Simulation summary

We ran DFT (r2SCAN) on Hf on Si's site next to interstitial F in alpha-quartz SiO2 [P3221] (charge -1) (remark: such values missed their lab check) and found that its initial-state Si 2p binding-energy shift from the perfect crystal (one atom 3.0 Å from the defect's centre) is -1.36 eV, its initial-state O 1s binding-energy shift from the perfect crystal (one atom 3.1 Å from the defect's centre) is -0.75 eV, its initial-state O 1s binding-energy shift from the perfect crystal (one atom 3.2 Å from the defect's centre, the lower in value of 2 sorts there) is -0.99 eV, its initial-state O 1s binding-energy shift from the perfect crystal (one atom 3.2 Å from the defect's centre, the higher in value of 2 sorts there) is -0.93 eV, its initial-state Si 2p binding-energy shift from the perfect crystal (one atom 3.3 Å from the defect's centre) is -0.76 eV and its initial-state O 1s binding-energy shift from the perfect crystal (one atom 3.4 Å from the defect's centre) is -0.80 eV.